With rVV10, we obtain for BiSb3P4S4 [P1] a bulk modulus of 21 GPa. Calculations on the (110) surface of Y3ScIn4 [P4/mmm] (7.7 Å film) with HSE12s yield a calculated band gap of 0.0 eV.